DFT results

Si42C10O64 model of amorphous silicon oxycarbide containing 9 at.% carbon and no hydrogen, one NO molecule, one cell's permeation bottleneck, inside a 6 Si/1 C/5 O ring, center 1.6 Å from the nearest original glass atom position, tightest contact 2.27 Å from O to O by r²SCAN on r²SCAN+rVV10 geometries (remark: not checked against measurements; the glass is a bond-switching model; the search can miss sites where the gas takes an electron or reacts) => overall permeation barrier along the optimal minimum-energy path (MEP) through the glass, referenced to the isolated gas species 2.36 eV, migration energy E_m (deepest site to the peak of the lowest-barrier path across the glass) 2.49 eV
clean copper (111) surface, reaction 2 C6H5S* → (C6H5S)2 at a full inhibitor layer of benzenethiol (bound by PhSH → C6H5S* + ½ H2; 5.4 per nm²), simulation cell cross-section 1.48 nm² by RPBE//r²SCAN+rVV10 (remark: r2SCAN+rVV10 missed its lab check on layers' densities and losses) => ΔE_rxn to the separated products -2.46 eV
silicon, Mn-B pair (Mn_{i}–B_{Si}), charge 0, spin 2, about Cs symmetry, nucleus: Si with 1 B at 2.08 Å and 3 Si at 2.39 Å, 4.32 Å from the atom with the most spin by PBEsol on HSE06 geometries (remark: the isotropic part lacks core polarization) => ²⁹Si Fermi contact term -10.5 MHz, ²⁹Si anisotropic HFCC A_aniso (A∥ = A_iso + 2A_aniso) -0.83 MHz
the aqueous cleavage of the Si-N bond of Si(NH2)F2-N(SiH3)2 (a cluster model of silicon nitride) by HF2⁻, 3 further explicit waters, etchant at 1 mol/L, associative path by LC-ωPBE-D3(BJ)/SMD//B3LYP-D4 (remark: this method missed its lab check) => Gibbs free energy of the third intermediate (adduct) relative to the separated reactants at 25 °C -38.3 kJ mol⁻¹, free energy of the H-transfer transition state TS4 relative to the isolated reactants at 25 °C -6.4 kJ mol⁻¹, free energy of the adduct INT4 relative to the isolated reactants at 25 °C -40.3 kJ mol⁻¹, ΔG‡ of TS5 measured from the separated reactants (2 H transfers, 25 °C) -11.3 kJ mol⁻¹, Gibbs free energy of the fifth intermediate (adduct) relative to the separated reactants at 25 °C -37.5 kJ mol⁻¹, G(TS6, Si-N breaking) − G(separated reactants) at 25 °C -18.0 kJ mol⁻¹
breakup of surface-bound COH into adsorbed OH and a C adatom on the Si-terminated (011) face of PtSi (unit cell edges b < a < c) by harmonic transition-state theory on optB88-vdW//rev-vdW-DF2 (remark: the same calculation in rev-vdW-DF2 missed its lab check on barriers; the surface itself rearranges) => log10(k_1/s⁻¹), forward step, T = 200 °C -2.5, log10(k_1/s⁻¹), forward step, T = 300 °C 0.1, log10(k_1/s⁻¹), forward step, T = 400 °C 2.0
F* on Si-terminated Mo3Si(110), 1.5 fluorine atoms per square nanometre, energetically most favourable site by rev-vdW-DF2 (remark: this method missed its lab check on pure metals) => adsorption energy (F taken from gaseous HF minus ½ H2, negative if exothermic) -1.16 eV
amorphous InGaZnO4 with 6.9×10¹⁴ OH/cm², reaction O-GaEt2* + H2O → O-GaEt(OH)* + C2H6 (co-reactant's ligand exchange; following O-H* + GaEt3 → O-GaEt2* + C2H6; the grafted Ga is bonded to two O of the surface), periodic surface cell, 1.16 nm² by transition-state theory on ωB97M-V//r²SCAN+rVV10 (remark: r2SCAN+rVV10 missed its lab check on barriers; a lower path may exist; one patch of a glass that a learned potential made; other bonds change too) => log10 of the rate constant in s⁻¹ from the adsorbed state at 100 °C -6.0, log10 of the rate constant in s⁻¹ from the adsorbed state at 200 °C -2.0, log10 of the rate constant in s⁻¹ from the adsorbed state at 300 °C 0.5, log10 of the rate constant in s⁻¹ from the adsorbed state at 400 °C 2.3
amorphous Si3N4 with NH2 and NH surface densities of 4.3 and 4.3 nm⁻², respectively, reacted XeF2 (split into Xe (with no bond to the surface) and 2 × F (on Si)), 0.86 nm⁻² coverage by r²SCAN on r²SCAN+rVV10 geometries (remark: one small patch, and a learned potential made the glass; the surface is metastable, as it has a lower form; other products may be lower) => adsorbate-induced vacuum level shift relative to the adsorbate-free surface 0.44 eV
amorphous In-Ga-Zn oxide (In:Ga:Zn = 2:2:1), O atom (bonded to 1 In, 1 Ga and 2 Zn; 3.77 Å from the defect) at interstitial H (charge +1; as a hydroxyl; nearest metals Zn at 2.4 Å, Zn at 2.6 Å, In at 2.7 Å, In at 2.7 Å and In at 2.8 Å) by HSE06 on r²SCAN geometries (remark: such values missed their lab check; a learned potential made the glass) => oxygen-17 quadrupolar coupling C_Q 2.65 MHz
adatom-bearing Mo(110), reaction Mo* + 6 CO(g) → Mo(CO)6(g) at the added Mo atom (originally bonded to 4 Mo), 1.75 nm^2 surface supercell by RPBE//r²SCAN+rVV10 (remark: not checked against measurements) => energy of the overall reaction per atom removed -5.31 eV
cubic indium(III) oxide, substitutional F on the O site, net charge +1 e by HSE06 => interatomic distance r(F–In) to the 4th closest In atom 2.43 Å, F–In stretching force constant for the 4th nearest In atom 0.2 eV/Å²
B19 WIr [Pmma], axes b < a < c by RPBE + Boltzmann transport with electron-phonon scattering (remark: the same calculation in r2SCAN missed its lab check) => electron-phonon resistivity at 295 K along [100] 11.9 μΩ cm, ρ_b(295 K), phonon-limited 11.7 μΩ cm, phonon-limited electrical resistivity along c at 295 K 12.2 μΩ cm, phonon-limited electrical resistivity at 295 K from the direction-averaged conductivity 11.9 μΩ cm, carrier mean free path of the electrons at 295 K, as the ρλ product over the electron-phonon resistivity 6.57 nm